1. amorphous Al2O3 with 7.2 OH per nm², reaction Mo(CO)6 → Mo(CO)5* + CO at a full inhibitor layer of aniline (bound by aniline + OH* → C6H6N* + H2O; 4.5 per nm²), less one molecule per cell,, 1.11 nm² cell, gas at 10 Pa: transition-state theory on optB88-vdW//r²SCAN+rVV10 (remark: not checked against measurements; no saddle was found; one patch of a glass that a learned potential made; the products lie above the transition state; the slab has a lower form; with estimated vibrations) log10 of the site-normalised net rate (s⁻¹) at 150 °C, parallel reactions not considered -21.6, log10 of the site-normalised net rate (s⁻¹) at 250 °C, parallel reactions not considered -17.4, log10 of the site-normalised net rate (s⁻¹) at 350 °C, parallel reactions not considered -14.6
2. bare Cu(111), reaction [C5H4N]* + HfCp(NMe2)3 → NMe2* + [C5H4N]Hf(C5H5)(NMe2)2* (HfCp(NMe2)3 = (cyclopentadienyl)tris(dimethylamido)hafnium) at a full inhibitor layer of pyridine (bound by pyridine → C5H4N* + ½ H2; 4.7 per nm²), 1.48 nm² cell, gas at 10 Pa: transition-state theory on optB88-vdW//r²SCAN+rVV10 (remark: not checked against measurements; from a constrained structure, not a true saddle; the final products' energy is unknown; with estimated vibrations) log10 of the site-normalised net rate (s⁻¹) at 150 °C, parallel reactions not considered -56.9, log10 of the site-normalised net rate (s⁻¹) at 250 °C, parallel reactions not considered -46.5, log10 of the site-normalised net rate (s⁻¹) at 350 °C, parallel reactions not considered -39.4
3. clean Ru(0001) surface, reaction Ta(NtBu)(NMe2)3 → C10H26N4Ta* + H* (by C-H scission; Ta(NtBu)(NMe2)3 = (tert-butylimido)tris(dimethylamido)tantalum), 1.01 nm² surface unit cell, gas-phase pressure of 10 Pa: transition-state theory on r²SCAN+rVV10 (remark: this method missed its lab check on sticking probabilities; crowded by its periodic images; with estimated vibrations) log10 of the site-normalised net rate (s⁻¹) at 150 °C, parallel reactions not considered 4.1, log10 of the site-normalised net rate (s⁻¹) at 250 °C, parallel reactions not considered 4.1, log10 of the site-normalised net rate (s⁻¹) at 350 °C, parallel reactions not considered 4.0, log10 of the site-normalised net rate (s⁻¹) at 450 °C, parallel reactions not considered 4.0
4. bare W(110), reaction MoCl5 → MoCl4* + Cl* at a full inhibitor layer of methanesulfonic acid (bound by MeSO3H → CH3SO3* + ½ H2; 6.1 per nm²), 1.48 nm² cell, gas at 10 Pa: transition-state theory on rev-vdW-DF2//r²SCAN+rVV10 (remark: not checked against measurements; each molecule is taken to wait as the bound ion; from a constrained structure, not a true saddle; the adsorbed precursor is ionized, so this holds only at about one per cell; the final products' energy is unknown; with estimated vibrations) log10 of the site-normalised net rate (s⁻¹) at 250 °C, parallel reactions not considered -33.0, log10 of the site-normalised net rate (s⁻¹) at 400 °C, parallel reactions not considered -24.7, log10 of the site-normalised net rate (s⁻¹) at 550 °C, parallel reactions not considered -20.4